Computed values

At the r2SCAN+rVV10 with HSE06 band edges level, the point defect Mg_Y in tetragonal YAgTe2 [P-42_1m, tetragonal] (under the most favorable growth conditions for the defect) shows a midgap formation energy of -0.02 eV.